## PAsO₄ in No. 62, Ge_P center, 1 of 8 replaced
LDA results
total magnetic moment per cell: 1.001 Bohr magnetons
maximum site-projected spin moment: 0.519 Bohr magnetons

## ordered BiGa₀.₅Al₀.₅O₃ in No. 146, Ti_Bi center (site 1 of 2), 1 of 8 replaced
optB88-vdW results
total magnetic moment per cell: 1 Bohr magnetons
maximum site-projected spin moment: 0.864 Bohr magnetons

## TiSiO₄ (titanium orthosilicate) in No. 65, F_O center (next to 1 Si and 2 Ti), 12.5% F doping
PBE results
remark: doubtful
total magnetic moment per cell: 1 Bohr magnetons
maximum site-projected spin moment: 0.527 Bohr magnetons

## SnSi₂CGe₂ in No. 156, Ga_Sn center (4-fold site), 25% Ga doping
WC results
remark: doubtful
total magnetic moment per cell: 0.070 Bohr magnetons
maximum site-projected spin moment: 0.047 Bohr magnetons

## InGaTe2, neutral In vacancy (site 2 of 2) in a sheet, 36-atom cell
PBEsol results
total magnetic moment per cell: 1 Bohr magnetons
maximum site-projected spin moment: 0.143 Bohr magnetons

## KLiTe in No. 129, Co_Li center, +1.5% equibiaxial strain parallel to (001), Co doping level 25%
PBEsol results
total magnetic moment per cell: 2 Bohr magnetons
maximum site-projected spin moment: 1.718 Bohr magnetons

## MoS₂ (molybdenum(IV) sulfide), Cl_S center in a sheet, 7.14% Cl doping
LDA results
remark: doubtful: the moment doesn't fit the electron count, so bands are partly filled on this k-mesh
total magnetic moment per cell: 0.556 Bohr magnetons
maximum site-projected spin moment: 0.140 Bohr magnetons

## ordered ZnSi₀.₅Ge₀.₅As₂ in No. 82, Bi_Ge center, 1 of 4 replaced
PBEsol results
remark: doubtful
total magnetic moment per cell: 0.107 Bohr magnetons
maximum site-projected spin moment: 0.009 Bohr magnetons

## WCrS2Se2 in P3m1, As substituting for S (next to 3 Cr), under -2% of biaxial strain in the (0001) plane, 1 in 8
PBE results
remark: doubtful
total magnetic moment per cell: 0.111 Bohr magnetons
maximum site-projected spin moment: 0.095 Bohr magnetons

## SbFeO₃ in No. 160, V_Fe⁰ center, 30-atom simulation cell
PBEsol results
remark: doubtful: the moment doesn't fit the electron count, so bands are partly filled on this k-mesh
total magnetic moment per cell: 1.434 Bohr magnetons
maximum site-projected spin moment: 3.635 Bohr magnetons

## ordered ZnSn₀.₅Ge₀.₅O₃ in No. 146, Al_Ge center, 1 of 4 replaced
PBEsol results
remark: doubtful
total magnetic moment per cell: 0.364 Bohr magnetons
maximum site-projected spin moment: 0.022 Bohr magnetons

## GaAl₂P₃ in No. 156, Ge_Ga center, 25% Ge doping
PBEsol results
remark: doubtful
total magnetic moment per cell: 0.443 Bohr magnetons
maximum site-projected spin moment: 0.060 Bohr magnetons

## MnIn₂O₄ in No. 141, N_O center, 1 of 16 replaced
PBE results
total magnetic moment per cell: 1 Bohr magnetons
maximum site-projected spin moment: 3.978 Bohr magnetons

## ordered Hf₀.₂₅Zr₀.₂₅Ti₀.₅O₂ in No. 35, vanadium incorporated on the Ti sublattice (site 1 of 2), 25% V doping
r²SCAN results
total magnetic moment per cell: 1 Bohr magnetons
maximum site-projected spin moment: 0.810 Bohr magnetons

## Al₂CS in No. 160, V_Al⁰ center (4-fold site), 28-atom supercell, -2% in-plane biaxial strain, (0001)-oriented in the ordered crystal's frame
PBE results
remark: doubtful: the moment doesn't fit the electron count, so bands are partly filled on this k-mesh
total magnetic moment per cell: 1.164 Bohr magnetons
maximum site-projected spin moment: 0.492 Bohr magnetons

## Na₂Li₄CdCl₈ in No. 139, Cd_Na⁰ center, 30-atom simulation cell
PBE results
remark: doubtful: the moment doesn't fit the electron count, so bands are partly filled on this k-mesh
total magnetic moment per cell: 0.778 Bohr magnetons
maximum site-projected spin moment: 0.265 Bohr magnetons

## InAlO₃ in No. 194, N_O center (4-fold site), 1 of 18 replaced
PBE+D3(BJ) results
total magnetic moment per cell: 1 Bohr magnetons
maximum site-projected spin moment: 0.609 Bohr magnetons

## K₂PdCl₆ (potassium hexachloropalladate) in No. 225, O_Cl center, 1 of 24 replaced
AM05 results
remark: doubtful
total magnetic moment per cell: 1 Bohr magnetons
maximum site-projected spin moment: 0.831 Bohr magnetons

## NaLaO2 in I41/amd, Mg substituting for Na, 1 in 8
r²SCAN results
remark: doubtful
total magnetic moment per cell: 0.001 Bohr magnetons
maximum site-projected spin moment: 0.000 Bohr magnetons

## K₆Si₂O₇ in No. 14, Hᵢ⁰ center, 30-atom simulation cell
PBE results
remark: doubtful: the moment doesn't fit the electron count, so bands are partly filled on this k-mesh
total magnetic moment per cell: 0.834 Bohr magnetons
maximum site-projected spin moment: 0.070 Bohr magnetons

## LiMgVO₄ in No. 63, Vac_Li⁰ center, 28-atom simulation cell
PBE results
remark: doubtful: the moment doesn't fit the electron count, so bands are partly filled on this k-mesh
total magnetic moment per cell: 0.813 Bohr magnetons
maximum site-projected spin moment: 0.113 Bohr magnetons

## rhombohedral lanthanum aluminum oxide, N_O center, 8.33% N doping
RPBE results
total magnetic moment per cell: 1 Bohr magnetons
maximum site-projected spin moment: 0.586 Bohr magnetons

## ordered Ga₀.₅Al₀.₅B₂N₃ in No. 156, Si_B center (site 3 of 4), 6.25% Si doping
LDA results
remark: doubtful
total magnetic moment per cell: 0.439 Bohr magnetons
maximum site-projected spin moment: 0.036 Bohr magnetons

## ordered K₀.₈Na₀.₂Cl in No. 87, Hᵢ⁰ center, 30-atom simulation cell
RPBE results
total magnetic moment per cell: 1 Bohr magnetons
maximum site-projected spin moment: 0.350 Bohr magnetons